First-principles data

Cs₂CoMn₂Te₄ (P4₂22)
functional: a study of an altermagnet's splitting in HSE06 (with r2SCAN+rVV10's k-mesh correction)
remark: from a coarse k-mesh
HSE06-calculated average altermagnetic (AM) splitting of opposite-spin bands: 0.026 eV

CaTi2N2Cl4 (C2/m)
functional: r2SCAN+rVV10
volume per atom: 21.2 Å³ per atom

Ra₂ZrO₄ (I4/mmm)
functional: HSE06
formation enthalpy: -3.07 eV per atom

Ho₂(BF₄)₃F₃ (R3c)
functional: HSE06
remark: 4f levels left out
computed VBM–CBM gap: 9.41 eV